First-principles data

1. rhombohedral GaBAsSb [R3m, #160], neutral vacant antimony site, 28-atom cell: MS2 net spin moment of the cell 1 μB, largest spin moment on one atom 0.105 μB
2. CsBe2BO3F2 [R32], neutral B vacancy, 36-atom cell: DFT-PBE net spin moment of the cell 3 μB, largest spin moment on one atom 0.708 μB
3. hexagonal ordered W₀.₅Mo₀.₅Se₂ [P6̄m2, #187], antimony on the tungsten site, 1 in 4: rev-vdW-DF2 net spin moment of the cell 0.997 μB, largest spin moment on one atom 0.197 μB
4. rhombohedral Bi₂TeI [R3̄m, #166], bromine on the tellurium site, 12.5% Br: optB88-vdW (remark: doubtful) net spin moment of the cell 0.000 μB, largest spin moment on one atom 0.000 μB
5. trigonal ordered SnS₁.₂₅Se₀.₇₅ [P3m1, #156], tantalum on the tin site (site 2 of 4), 25% Ta: PBE0 (remark: doubtful) net spin moment of the cell 0.120 μB, largest spin moment on one atom 0.090 μB
6. tetragonal KLiSe [P4/nmm, #129], cadmium on the lithium site, 1 in 16: PBEsol+D3(BJ) (remark: doubtful: the moment doesn't fit the electron count, so bands are partly filled on this k-mesh) net spin moment of the cell 0.749 μB, largest spin moment on one atom 0.099 μB
7. monoclinic ordered Ga₀.₈₇₅Al₀.₁₂₅N [Cm, #8], silicon on the nitrogen site (site 2 of 6), 1 in 24: DFT (LDA) net spin moment of the cell 1 μB, largest spin moment on one atom 0.435 μB
8. trigonal SnTi₂S₆ [P3̄m1, #164], bismuth on the sulfur site (site 1 of 3), 16.7% Bi: DFT-PBE (remark: doubtful) net spin moment of the cell 0.089 μB, largest spin moment on one atom 0.057 μB
9. smithsonite (ZnCO₃) [R3̄c, #167], neutral vacant zinc site, 40-atom cell: DFT-r2SCAN net spin moment of the cell 2 μB, largest spin moment on one atom 0.080 μB
10. triclinic SbI₃Cl₈ [P1̄, #2], selenium on the iodine site (next to 2 I), 16.7% Se: DFT (LDA) (remark: doubtful: the moment doesn't fit the electron count, so bands are partly filled on this k-mesh) net spin moment of the cell 0.716 μB, largest spin moment on one atom 0.109 μB
11. In3GaO6 [R3], Zn substituting for In (site 3 of 3), 1 in 12: DFT-PBEsol net spin moment of the cell 0.999 μB, largest spin moment on one atom 0.099 μB
12. alpha-cristobalite SiO₂, gallium on the silicon site, 1 in 8: DFT-r2SCAN net spin moment of the cell 1 μB, largest spin moment on one atom 0.135 μB
13. cubic Ge₃N₄ [I4̄3d, #220], neutral vacant nitrogen site, 28-atom cell: DFT-PBE net spin moment of the cell 0.926 μB, largest spin moment on one atom 0.067 μB
14. willemite-II Si₃N₄, neutral vacant nitrogen site, 28-atom cell: DFT-PBEsol net spin moment of the cell 1 μB, largest spin moment on one atom 0.093 μB
15. Al5PAs4 [I-4m2], Pb substituting for Al (site 3 of 3), 1 in 25: DFT-PBE (remark: doubtful: the moment doesn't fit the electron count, so bands are partly filled on this k-mesh) net spin moment of the cell 0.796 μB, largest spin moment on one atom 0.080 μB
16. hexagonal Li₂ZnVO₄ [P6̄m2, #187], neutral vacant vanadium site, 32-atom cell: DFT-PBE net spin moment of the cell 0.151 μB, largest spin moment on one atom 0.043 μB